Calculated properties

PBEsol predicts that a HfZr₂N₃(101̄0) slab [P3̄m1, no. 164] (5.6 Å slab) has a work function of 3.8 eV. HSE03 predicts that arsenic incorporated on the carbon sublattice in beta-SiC (1 in every 27 substituted) has a computed widest gap near the Fermi level of 1.716 eV and a computed gap between filled and empty levels of 0.000 eV. Experimentally, undoped SiC (β (cubic, 3C), F-43m) has a band gap of 2.3 eV. PBEsol gives an AgHf₂N₃(112̄0) slab [R3̄m, no. 166] (4.9 Å slab) a surface energy of 2.2 J/m2. PBE gives a film with its surfaces parallel to the (112̄0) planes of PtCu (~10 Å thick ({110} of the parent cubic lattice), outermost Cu replaced by Ag) a mean distance to the nearest neighbour of 2.660 Å, a height between the outermost atoms of 8.697 Å and a distance from a replaced site to the nearest atom of the rest of the film of 2.699 Å.